DFT results

formula & symmetry & case & functional & remark & result & experiment \\
\hline
Zn$_{6}$Se$_{5}$S & #157 & - & GGA-PBEsol & - & hole mass (harmonic mean over directions) 0.288 m_e; shear modulus (Hill average) 29.05 GPa; Young's modulus (Hill average) 76.13 GPa; highest zone-centre vibration of the computed cell 301.7 cm⁻¹; energy of mixing from ZnS and ZnSe in the P63mc structure 3.016 meV/atom; Poisson's ratio (Hill average) 0.310 & - \\
Ti3RuRh2 & P4/mmm & - & GGA-PBEsol & - & elastic constant C33 302.4 GPa; elastic constant C44 73.93 GPa; Poisson's ratio (Hill average) 0.376; longitudinal speed of sound in a polycrystal 5.823 km/s; transverse speed of sound in a polycrystal 2.593 km/s; elastic Debye temperature 358.5 K & - \\
LuPd2Ga2 & I4/mmm & - & SevenNet-l3i5 (machine-learned potential) & - & energy of formation -0.72 eV/atom & - \\
SnNi$_{2}$Sb & #187 & +1.2% (0001) biaxial strain & r2SCAN meta-GGA & - & resistivity times mean free path, ρλ (in the basal plane) 7.987 10⁻¹⁶ Ω m²; resistivity times mean free path, ρλ (along c) 17.30 10⁻¹⁶ Ω m²; energy relative to the unstrained cell 2.939 meV/atom; mean in-plane stress, positive in tension 2.476 GPa & - \\
Cu$_{2}$CoCa & #160 & - & PET-OMat-S (machine-learned potential) & - & shear modulus (Hill average) 30.21 GPa; Young's modulus (Hill average) 78.30 GPa; elastic constant C11 160.4 GPa; elastic constant C12 57.04 GPa; elastic constant C13 21.32 GPa; elastic constant C33 90.85 GPa & - \\
Sn$_{2}$WNb$_{3}$ & #38 & - & GGA-PBEsol & without LO-TO splitting & top optical phonon 226 cm-1 & - \\
beryllium acetylide & #136 & - & HSE06 hybrid DFT & - & calculated smallest direct gap 2.968 eV & - \\
SnIrRuMg & #216 & - & PET-OMat-S (machine-learned potential) & - & volume 15.9 Å³/atom & - \\
InBSb$_{2}$ & #21 & - & GGA-PBEsol & without LO-TO splitting & top optical phonon 462 cm-1 & - \\
KLiO & #160 & - & GGA-PBEsol & - & static permittivity 7.8 & - \\
Hf2RuCu & Fm-3m & - & PET-OMat-S (machine-learned potential) & - & shear modulus (Hill average) 40.98 GPa; Young's modulus (Hill average) 113.1 GPa; elastic constant C11 193.0 GPa; elastic constant C12 138.7 GPa; elastic constant C44 54.01 GPa; Poisson's ratio (Hill average) 0.380 & - \\
AgNi & #166 & - & EAM (force field) & without LO-TO splitting & top optical phonon 259 cm-1 & - \\
RbC2O2 & C2/m & - & HSE06 hybrid DFT & - & calculated smallest direct gap 4.317 eV & - \\
Y$_{4}$Te$_{3}$SeS$_{3}$ & #5 & - & AK13 & - & calculated band gap 1.98 eV & - \\
β-lead(IV) oxide & - & +2.4% (100) biaxial strain & HSE06 hybrid DFT & doubtful: the gap is so narrow that the bands may be crossed or inverted & calculated band gap 0.12 eV & unstrained PbO2 (β, P42/mnm): optical gap = 1.7 eV \\
Zr$_{2}$NbCN$_{2}$ & #107 & - & HSE06 hybrid DFT & doubtful: it includes the strain energy of another functional's geometry & energy of formation -1.34 eV/atom & - \\